Simulation summary

We ran r²SCAN on a N2ScTa(10-11) slab (P6_3/mmc) (half a plane of Sc termination above Ta) and found that its specific surface energy is 2.72 J m⁻². We ran r²SCAN on a Sc2Zn3(0 0 1) slab (Cmcm) (Sc2Zn3 termination above Sc2Zn3) and found that its specific surface energy is 1.57 J m⁻². We ran r²SCAN on a bismuth indate(0 1 0) slab (Pnma) (half a plane of BiO termination above O) and found that its specific surface energy is 0.89 J m⁻². We ran r²SCAN on a LaZn2(1 1 0) slab (Imma) (Zn termination above La) and found that its specific surface energy is 1.11 J m⁻². We ran r²SCAN on a cesium tungstate(1 0 0) slab (Pnma) (Cs termination above 3 O, W and CsO) and found that its specific surface energy is 0.24 J m⁻². When a BiF4Li(1 0 1) slab (I4_1/a) (F termination above Li) is calculated with r²SCAN, the specific surface energy is 0.43 J m⁻². When a BaClO2Sb(1 3 0) slab (Cmcm) (Cl termination above SbO2) is calculated with r²SCAN, the specific surface energy is 0.35 J m⁻². When a GaO2Pt(10-11) slab (R-3m) (half a plane of Pt termination above O) is calculated with r²SCAN, the specific surface energy is 2.03 J m⁻². When the (10-12) surface of CaMg5As4 (P-3m1) (ending in Mg over Mg and As) is calculated with r²SCAN, the specific surface energy is 0.58 J m⁻². When a LaNi4Y2Zn2(0 1 0) slab (C2/m) (LaNi4Y2Zn2 termination above LaNi4Y2Zn2) is calculated with r²SCAN, the specific surface energy is 1.43 J m⁻². We ran r²SCAN on a Cd8Ge4Sr3(1 0 1) slab (I4/mmm) (half a plane of Sr termination above Cd and Cd) and found that its specific surface energy is 0.81 J m⁻². When an Au2CaGe2(1 0 3) slab (I4/mmm) (Au termination above Ge) is calculated with r²SCAN, the specific surface energy is 0.59 J m⁻². We ran r²SCAN on the (010) surface of Ca2PtRhO6 (C2/m) (ending in Ca2PtRhO6 over Ca2PtRhO6) and found that its specific surface energy is 2.09 J m⁻². We ran r2SCAN+U on a Mn3O6W(01-12) slab (R-3) (MnO2 termination above Mn) and found that its specific surface energy is 0.92 J m⁻². We ran r²SCAN on the (11-21) surface of Ni3N (P6322) (ending in half a plane of N over 3 Ni) and found that its specific surface energy is 1.73 J m⁻². When the (01-11) surface of BaCoO2 (P3121) (ending in half a plane of O over half a plane of Ba, half a plane of O and Co) is calculated with r2SCAN+U, the specific surface energy is 0.81 J m⁻². We ran r²SCAN on a Ca2CuGaRh(0 1 0) slab (Imm2) (Ca termination above RhCuGa) and found that its specific surface energy is 0.72 J m⁻². We ran r²SCAN on a BCo6Ge2(0 1 0) slab (Amm2) (Co termination above Ge) and found that its specific surface energy is 1.40 J m⁻². We ran r²SCAN on a Pb3SZr5(10-10) slab (P6_3/mcm) (Pb termination above Zr) and found that its specific surface energy is 1.45 J m⁻². We ran r²SCAN on a strontium hafnate(1 0 0) slab (Pnma) (2 O termination above SrO) and found that its specific surface energy is 1.46 J m⁻². When the (112) surface of scheelite-type ScVO4 (I41/a) (ending in O over 2 O) is calculated with r²SCAN, the specific surface energy is 0.91 J m⁻². We ran r²SCAN on a HfNTa(1 0 1) slab (P4/nmm) (Hf termination above Ta) and found that its specific surface energy is 2.75 J m⁻². When a La3N5Nb2Se2(1 0 1) slab (I4/mmm) (half a plane of La termination above N) is calculated with r²SCAN, the specific surface energy is 1.07 J m⁻². When a monoclinic lanthanum oxyorthosilicate(0 1 0) slab (O termination above La) is calculated with r²SCAN, the specific surface energy is 0.90 J m⁻².